monoclinic HfO2(010) sandwiched between Pt(111) electrodes, Pt atom (bonded to 1 F at 2.24 Å and 9 Pt at 2.65 to 3.02 Å; bonded to the added F; 0.3 Å into the electrode from the electrode's outer plane) at interstitial F (1.9 Å into the monoclinic HfO2(010) from the electrode's outer plane) in a stack by PBEsol ΔSCF on r2SCAN geometries (remark: atoms' shifts narrowly missed their lab check; one small model of the interface) -> E_B(Pt 4f) − mean E_B(Pt 4f, defect-free electrode interior) -0.10 eV, initial-state term of the Pt 4f XPS chemical shift, measured from the mean peak position within the electrode of the model without the defect -0.14 eV, final-state contribution to the Pt 4f core-level shift relative to the mean line inside the electrode without the defect 0.04 eV